Simulation summary

With HSE06 hybrid DFT, we obtain for Sn on Hf's site next to interstitial Cu in monoclinic HfO2 (P21/c) (remark: some electrons of Sn_Hf–Cu_i(-3) may be the host's own; the host may rearrange around Sn_Hf–Cu_i(-3); shallow levels aren't counted) a lowest stable charge state of -3 e.